| Compound | Space group | Functional | Remark | Formation energy [eV/atom] |
|---|---|---|---|---|
| tetragonal ordered AuCl₀.₅Br₀.₅ | P4/mmm | PET-OMAD-S (machine-learned potential) | - | 0.35 |
| orthorhombic magnesium silicon diphosphide | Pna2₁ | PET-MAD-S 1.6 (machine-learned potential) | - | -0.52 |
| MoMn5Ir2 | Amm2 | DFT-PBE | doubtful: it includes the strain energy of another functional's geometry | -0.10 |
| tetragonal ordered SnCd₀.₅Zn₀.₅O₂ | P4/mmm | PW91 | doubtful: it includes the strain energy of another functional's geometry | -0.87 |
| rhombohedral ordered Sn₀.₁Si₀.₉ | R3m | PET-MAD-S 1.6 (machine-learned potential) | - | 0.07 |
| rhombohedral PbZnTe₂ | R3m | DFT (r2SCAN) | doubtful: it includes the strain energy of another functional's geometry | -0.38 |
| Bi8S9 | R-3m | rev-vdW-DF2 | - | -0.38 |
| cubic Ti₃YN | Pm3̄m | DFT-PBEsol | - | -0.59 |
| orthorhombic ordered Hf₀.₂₅Ti₀.₂₅Zr₀.₅Se₂ | C222 | r²SCAN+rVV10 | doubtful: it includes the strain energy of another functional's geometry | -1.32 |
| hexagonal ordered Na₀.₅Li₀.₅S | P6₃/mmc | DFT-PBEsol | - | -0.91 |
| monoclinic MoReC₂Te₂ | P2/m | DFT (LDA) | - | 0.86 |
| trigonal ordered Ge₀.₅SiSn₀.₅C | P3m1 | rev-vdW-DF2 | - | 0.07 |